{"formula": "(010)-oriented Co2Sc7Se2 surface", "sg": "Imm2", "case": "slab thickness = 20.7 Å", "xc": "r2SCAN", "surface energy σ [J m⁻²]": 1.9}
{"formula": "(100)-oriented Sr2TeH2 surface", "sg": "I4/mmm", "case": "slab thickness = 6.2 Å", "xc": "r2SCAN", "surface energy σ [J m⁻²]": 1.0}
{"formula": "InSb-IV", "sg": "Cmcm", "case": "W substituting for In (site 1 of 2), 1 in 12", "xc": "PBEsol", "remark": "doubtful: the cells may differ in a second way, such as a distortion that only some of them made, so their differences needn't come from the stated change", "mean density of states in a window of roughly ±0.4 eV centred on EF [states/eV per atom]": 0.458}
{"formula": "(010)-oriented NbHf3VC5 surface", "sg": "Imm2", "case": "slab thickness = 4.5 Å", "xc": "r2SCAN", "average nearest-neighbor distance [angstrom]": 2.138, "slab thickness between the outermost nuclei [angstrom]": 2.739, "minimum atomic pair distance r_min [angstrom]": 1.978}